{"compound": "Na₂HgI₄", "space_group": "I4̄", "system": "(001) in-plane biaxial strain of -1%", "method": "PET-OMat-S (machine-learned potential)", "mean atomic volume [Å3/atom]": 46.4}